KCuZrTeSe2 [Cmcm]
functional: DFT-r2SCAN
volume per atom: 27.1 Å³ per atom

Gd12Mg3Al10Si6O48 [R-3]
functional: DFT-r2SCAN
volume per atom: 11.4 Å³ per atom

Pb8Tb18NiI18 [P-3m1]
functional: r2SCAN+rVV10
compression modulus: 26 GPa

Ga7P7H3Cl3 [C2/m], (001) surface
functional: HSE06, as a correction to r2SCAN+rVV10
HSE06 ionization potential: 7.73 eV
HSE06 electron affinity: 5.23 eV

AgVWO6 [P-1], elements: metals
functional: DFT-r2SCAN
ΔE for the lowest-energy site swap of two unlike atoms: 0.24 eV

LiBaAl3N4 [I4/m]
functional: DD-r2SCANH with spin-orbit coupling
DD-r²SCANH Eg(min. direct) − Eg(fundamental): 0.22 eV

arsenic trisulfide [Ia-3]
functional: r2SCAN+rVV10, without spin-orbit coupling, over all directions
me*: 0.87 m_0

NiCu26Ge3 [Pm]
functional: DFT-PBEsol
compression modulus: 160 GPa